Calculated properties

Task: estimate the PBEsol ΔSCF on r2SCAN geometries result for a vacancy of Te next to interstitial H in zinc-blende CdTe (F-43m) (charge -1, atom: Te with 4 Cd at 2.82 to 3.25 Å, 4.3 Å from the defect) (remark: such values missed their lab check, which had only other elements).
Answer: core-level Te 3d binding-energy shift (relative to the perfect crystal) -0.32 eV